Formula  Space group  System  Functional  Remark  m_e* [m_0]  measured
gallium aluminum nitride GaAlN2  P3m1  -1.5% biaxial strain in the (0001) plane  revPBE+D3(BJ)  -  0.25  -
Rb2PbSnIBr5  Pmmm  -  vdW-DF-C09  -  0.14  -
β-Si3N4  -  +1.5% uniaxial strain along [0001]  PBEsol  -  0.49  Si3N4 (amorphous): electron mass 0.5 m_e (film, approximate value)
K2PtC2  P-3m1  +2% uniaxial strain along [11-20]  GLLB-SC  doubtful  0.36  -
tantalum niobium vanadium oxide TaNb2VO10  Pm  -  PBE+D3(BJ)  doubtful  1.49  -
AlNO4  P3_121  +4.5% shear strain between [0001] and [1-100]  r2SCAN  -  0.58  -
B2NP  Amm2  at 1 GPa  r2SCAN+D3(BJ)  -  0.44  -
InAl3P2As2  Pmm2  -0.8% uniaxial strain along [100]  PBE  -  0.31  -
Na4SeSO8  F222  -  r2SCAN+D3(BJ)  -  0.64  -
Ba2TiSnO6  P4/mmm  -0.8% biaxial strain in the (100) plane  r2SCAN  doubtful  0.72  -
cesium lithium oxide CsLiO  P6_3/mmc  -  PBE  -  0.51  -
WMoO6  P21/m  -3% uniaxial strain along [001], other dimensions held  PBE  -  0.52  -
SiGe5N8  Cc  -0.8% biaxial strain in the (001) plane  PBE  -  0.31  -
GaBNP  P-6m2  +0.5% biaxial strain in the (0001) plane  LDA  -  0.20  -
magnesium zinc selenide Mg3ZnSe4  P3m1  -  PBE  -  0.16  -
wurtzite CdTe  P63mc  +0.5% uniaxial strain along [1-100]  LDA  -  0.06  unstrained CdTe (zincblende, F-43m): electron mass 0.1 m_e
α-V2O5  Pmmn  +3% biaxial strain in the (100) plane  LDA  doubtful: it relaxed to a cell whose proportions differ from the given one's by over 8%  2.06  -
AlGaPAs  Pmc2_1  +2.4% shear strain between [001] and [010]  PBEsol  -  0.23  -
zirconium titanium sulfide ZrTiS4  P4/nbm  -  PBE  doubtful: the gap is so narrow that the bands may be inverted  0.77  -
GeSi3O8  C2/m  +3% biaxial strain in the (100) plane  PBE+D3(BJ)  -  0.37  -
scandium indium nitride ScInN2  R-3m  -  LAK  -  0.76  -
Zr3Si3N8  R3  -  PBE  -  0.97  -
Hf2N2S  P6_3/mmc  -3% biaxial strain in the (0001) plane  RPBE  -  0.40  -
Cd2SnZnO4  Pmm2  -  PBE+D3  -  0.70  -
HfGeO4  P2/c  -  LDA  -  0.57  -
SnZrTiS6  -  sheet  LDA  -  0.48  -
PbSiC2  P3m1  -  PBEsol  doubtful  0.49  -
matlockite-type BiOCl  -  -  r2SCAN+rVV10  -  0.35  -
GeSi2  Imma  at 3 GPa  PBEsol  doubtful  0.33  -
indium gallium oxide InGaO3  R32  +2% biaxial strain in the (0001) plane  PBEsol  -  0.16  -
beta-quartz GeO2  P6222  -  r2SCAN+rVV10  -  0.40  -
RbAlPBr  Cc  +1.5% biaxial strain in the (100) plane  PBE+D3(BJ)  -  0.29  -